At the Stillinger-Weber (force field) level, Cd4S3Se (010) (Pmn21, orthorhombic) (14.4-Å-thick slab) shows a surface energy of 0.7 J/m².
According to HSE06, Mn2Cr3AlSe8 (R-3m, rhombohedral) has a volume of 22 Å³ per atom.